Calculated properties

compound	space group	system	theory	remark	result
PdPtSTe	R3m	2D sheet, 4 layers	r²SCAN+D3(BJ)	-	density of states within about 0.2 eV of the Fermi level 0.526 states/eV per atom
YRh₂Ge₂	I4/mmm	-	r²SCAN+rVV10	-	density of states within about 0.2 eV of the Fermi level 0.446 states/eV per atom
NbMo(1 0 0) surface	Cmmm	9.7 Å film	DFT-PBE	-	density of states within about 0.2 eV of the Fermi level 1.317 states/eV per atom
Fe₄Ni(1 1 0) surface	I4/m	13.3 Å film	DFT-PBEsol	-	density of states within about 0.2 eV of the Fermi level 1.138 states/eV per atom; spin polarisation near the Fermi level -53.15 %; largest spin moment on one atom 2.909 μB
Ru₂CSi(1 0 0) surface	P2₁	8.8 Å film	DFT-PBEsol	-	density of states within about 0.2 eV of the Fermi level 0.523 states/eV per atom
NbW₂(101̄0) surface	P3̄m1	15.6 Å film	rVV10	-	density of states within about 0.2 eV of the Fermi level 0.669 states/eV per atom
Mg3Au	P63/mmc	(0001) surface, 4.3 Å film	DFT-PBEsol	doubtful	density of states within about 0.2 eV of the Fermi level 0.363 states/eV per atom
WMo₃(0001) surface	R3̄m	4.6 Å film	DFT-PBE	-	density of states within about 0.2 eV of the Fermi level 0.712 states/eV per atom
titanium disulfide	P3̄m1	2D sheet, 5 layers	DFT-r2SCAN	-	density of states within about 0.2 eV of the Fermi level 0.086 states/eV per atom
ZrTiSi2	-	(100) film, about 10 Å thick (on the ordered crystal's own axes)	DFT-r2SCAN	-	density of states within about 0.2 eV of the Fermi level 0.527 states/eV per atom
Li2Ag	R3m	(11-20) surface, 5.9 Å film	DFT-PBE	-	density of states within about 0.2 eV of the Fermi level 0.334 states/eV per atom
Cu₃Al₂(1 0 0) surface	C2/m	10.6 Å film	DFT-PBE	-	density of states within about 0.2 eV of the Fermi level 0.300 states/eV per atom
LiMnS₂	R3̄m	-	DFT-PBE	not the ground state	density of states within about 0.2 eV of the Fermi level 0.443 states/eV per atom; mean Fermi velocity 3.382 10⁵ m/s; spin polarisation near the Fermi level 82.36 %; largest spin moment on one atom 3.655 μB
hcp silver(0001) surface	-	9.5 Å film	vdW-DF-C09	-	density of states within about 0.2 eV of the Fermi level 0.295 states/eV per atom
ZrTiN2	R-3m	(11-20) surface, 7.7 Å film	DFT (LDA)	doubtful	density of states within about 0.2 eV of the Fermi level 0.483 states/eV per atom
Hf2CO	R-3m	(10-10) surface, 5.6 Å film	DFT-PBE	-	density of states within about 0.2 eV of the Fermi level 0.455 states/eV per atom
AgTaS₃	Cmcm	-	DFT-PBE	doubtful	density of states within about 0.2 eV of the Fermi level 0.031 states/eV per atom
CuSnO₂	P4mm	2D sheet, 1 layer	DFT (LDA)	doubtful	density of states within about 0.2 eV of the Fermi level 0.237 states/eV per atom
NbWTe₄	Cm	2D sheet, 3 layers	vdW-DF-C09	-	density of states within about 0.2 eV of the Fermi level 0.548 states/eV per atom
Ca₂P(112̄0) surface	R3̄m	18.7 Å film	DFT-PBE	-	density of states within about 0.2 eV of the Fermi level 0.532 states/eV per atom
FeCo2Ni	P4/mmm	(110) surface, 6.9 Å film	DFT-PBEsol	-	density of states within about 0.2 eV of the Fermi level 1.184 states/eV per atom; spin polarisation near the Fermi level -73.70 %; largest spin moment on one atom 2.896 μB
WC-type niobium nitride(112̄0) surface	P6̄m2	4.4 Å film	DFT-PBE	-	density of states within about 0.2 eV of the Fermi level 0.840 states/eV per atom
HfNbN₂(112̄0) surface	P3̄m1	4.5 Å film	DFT-r2SCAN	-	density of states within about 0.2 eV of the Fermi level 0.603 states/eV per atom
rock-salt MnO	Fm-3m	(001) surface, 13.0 Å film	vdW-DF-C09	not the ground state	density of states within about 0.2 eV of the Fermi level 0.506 states/eV per atom; spin polarisation near the Fermi level 30.85 %; largest spin moment on one atom 4.406 μB